| compound | system | method | remark | O 1s BE shift (initial state only) vs. mean O BE of the defect-free film [eV] | ΔEB(O 1s, initial state) with respect to the same site in the defect-free cell [eV] |
|---|---|---|---|---|---|
| a-InGaZnO4 at a low density of 4.75 g/cm³ | O atom (bonded to 1 In, 1 Ga and 2 Zn; 3.23 Å from the defect) at an O vacancy (charge +2; the missing O was bonded to 1 In, 1 Ga and 2 Zn; nearest metals Zn at 2.0 Å, Ga at 2.1 Å, Zn at 2.1 Å, In at 2.9 Å and Zn at 3.1 Å) | DFT (r2SCAN) | not checked against measurements; a learned potential made the glass; without the cell's charged background, about 0.2 eV higher per unit of positive charge; with the core hole its sign may differ | 0.46 | 0.13 |